First-principles data

At the PET-OMat-S (machine-learned potential) level, HfMn2Ni9 (P4/mmm) shows an elastic stiffness c44 of 120.0 GPa, a Poisson's ratio (Voigt–Reuss–Hill average) of 0.286, a polycrystalline longitudinal elastic wave velocity v_l of 5.484 km/s, a polycrystalline transverse sound velocity of 3.001 km/s and a Debye temperature from elastic constants of 437.5 K. According to PET-OMat-S (machine-learned potential), Hg₃CoTi₄ (P4/mmm, no. 123) (remark: doubtful: it relaxed to a cell whose proportions differ from the given one's by over 8%) has an elastic stiffness c44 of 12.23 GPa, a Poisson's ratio (Voigt–Reuss–Hill average) of 0.412, a polycrystalline longitudinal elastic wave velocity v_l of 3.671 km/s, a polycrystalline transverse sound velocity of 1.417 km/s and a Debye temperature from elastic constants of 184.5 K. At the PET-OMat-S (machine-learned potential) level, Sc6MgZnN2 (R32) (remark: doubtful) shows an elastic stiffness c44 of 63.86 GPa, a Poisson's ratio (Voigt–Reuss–Hill average) of 0.215, a polycrystalline longitudinal elastic wave velocity v_l of 7.092 km/s, a polycrystalline transverse sound velocity of 4.275 km/s and a Debye temperature from elastic constants of 538.7 K. According to MACE-MPA-0 (machine-learned potential), SnFeNa₂Se₄ (I4̄, no. 82) (remark: not the ground state) has an elastic stiffness c44 of 11.21 GPa, a maximum phonon frequency at Γ (simulation cell) of 211.8 cm-1, a Poisson's ratio (Voigt–Reuss–Hill average) of 0.395, a polycrystalline longitudinal elastic wave velocity v_l of 2.811 km/s, a polycrystalline transverse sound velocity of 1.172 km/s and a Debye temperature from elastic constants of 128.8 K. According to MACE-MPA-0 (machine-learned potential), Lu₂CN₂O₂ (P6₃/mmc, no. 194) (cell parameters taken from In₂CN₂O₂) has an elastic stiffness c44 of 41.88 GPa and a Poisson's ratio (Voigt–Reuss–Hill average) of 0.349. According to SevenNet-l3i5 (machine-learned potential), Co5PdPt2 (R3m) has an elastic stiffness c44 of 40.13 GPa, a Poisson's ratio (Voigt–Reuss–Hill average) of 0.346, a polycrystalline longitudinal elastic wave velocity v_l of 4.355 km/s, a polycrystalline transverse sound velocity of 2.113 km/s and a Debye temperature from elastic constants of 299.8 K. According to r²SCAN, SnCuRuSc (F4̄3m, no. 216) (cell parameters taken from ScCoCuSn) has an elastic stiffness c44 of 87.05 GPa, a Poisson's ratio (Voigt–Reuss–Hill average) of 0.378, a polycrystalline longitudinal elastic wave velocity v_l of 5.423 km/s, a polycrystalline transverse sound velocity of 2.402 km/s and a Debye temperature from elastic constants of 324.9 K. According to PET-OMat-S (machine-learned potential), Ga₃NiSr (I4mm, no. 107) has an elastic stiffness c44 of 30.90 GPa, a Poisson's ratio (Voigt–Reuss–Hill average) of 0.306, a polycrystalline longitudinal elastic wave velocity v_l of 4.040 km/s, a polycrystalline transverse sound velocity of 2.135 km/s and a Debye temperature from elastic constants of 263.1 K. At the PET-MAD-S 1.6 (machine-learned potential) level, In₂ZnTi₃ (P4/mmm, no. 123) shows an elastic stiffness c44 of 65.47 GPa, a Poisson's ratio (Voigt–Reuss–Hill average) of 0.287, a polycrystalline longitudinal elastic wave velocity v_l of 4.830 km/s, a polycrystalline transverse sound velocity of 2.639 km/s and a Debye temperature from elastic constants of 335.6 K. At the PET-OMat-S (machine-learned potential) level, CoRh₄Ti₅ (P4/mmm, no. 123) shows an elastic stiffness c44 of 56.49 GPa, a Poisson's ratio (Voigt–Reuss–Hill average) of 0.364, a polycrystalline longitudinal elastic wave velocity v_l of 5.561 km/s, a polycrystalline transverse sound velocity of 2.574 km/s and a Debye temperature from elastic constants of 353.1 K. At the PET-OMAD-S (machine-learned potential) level, LaMgGa4 (P6/mmm) shows an elastic stiffness c44 of 36.24 GPa, a Poisson's ratio (Voigt–Reuss–Hill average) of 0.295, a polycrystalline longitudinal elastic wave velocity v_l of 4.043 km/s, a polycrystalline transverse sound velocity of 2.180 km/s and a Debye temperature from elastic constants of 267.9 K. At the EAM (force field) level, PtAu4Mg4 (I4/mmm) (remark: doubtful: it relaxed to a cell whose proportions differ from the given one's by over 8%) shows an elastic stiffness c44 of 37.83 GPa, a Poisson's ratio (Voigt–Reuss–Hill average) of 0.398, a polycrystalline longitudinal elastic wave velocity v_l of 3.222 km/s, a polycrystalline transverse sound velocity of 1.324 km/s and a Debye temperature from elastic constants of 169.4 K. At the PET-OMAD-S (machine-learned potential) level, ordered Cd₀.₅Zn₀.₅Se (P4/mmm, no. 123) shows an elastic stiffness c44 of 26.96 GPa, a Poisson's ratio (Voigt–Reuss–Hill average) of 0.296, a polycrystalline longitudinal elastic wave velocity v_l of 4.078 km/s, a polycrystalline transverse sound velocity of 2.195 km/s and a Debye temperature from elastic constants of 266.5 K. According to PET-OMat-S (machine-learned potential), Co₂W₄Nb₅Ta (I4mm, no. 107) has an elastic stiffness c44 of 51.26 GPa, a Poisson's ratio (Voigt–Reuss–Hill average) of 0.364, a polycrystalline longitudinal elastic wave velocity v_l of 4.858 km/s, a polycrystalline transverse sound velocity of 2.246 km/s and a Debye temperature from elastic constants of 296.9 K. According to MACE-MPA-0 (machine-learned potential), B₆P₃AsSb₂ (P3m1, no. 156) has an elastic stiffness c44 of 56.54 GPa, a Poisson's ratio (Voigt–Reuss–Hill average) of 0.315, a Vickers hardness (empirical model) of 9.331 GPa, a polycrystalline longitudinal elastic wave velocity v_l of 7.045 km/s, a polycrystalline transverse sound velocity of 3.664 km/s and a Debye temperature from elastic constants of 502.7 K. At the r²SCAN level, U2SbN2 (P-3m1) (remark: doubtful) shows an elastic stiffness c44 of 81.00 GPa, a Poisson's ratio (Voigt–Reuss–Hill average) of 0.257, a polycrystalline longitudinal elastic wave velocity v_l of 4.106 km/s, a polycrystalline transverse sound velocity of 2.349 km/s and a Debye temperature from elastic constants of 290.2 K.